Computed values

Formula & Case & Theory & Remark & Transition-state Bader charge of the reacting W atom [e] & Transition-state Bader charge of the reacting Mo atom [e] & Transition-state Bader charge of the reacting C atom [e] \\
\hline
bare W(110) & reaction Mo(cht)(CO)3 → Mo(cht)(CO)2* + CO* (Mo(cht)(CO)3 = tricarbonyl(cycloheptatriene)molybdenum) at a full inhibitor layer of pyridine (bound by pyridine → C5H4N* + ½ H2; 4.7 per nm²), 1.48 nm² cell & r²SCAN+rVV10 & the inhibitors move aside, over an unknown barrier & 0.31 & 1.31 & 0.70 \\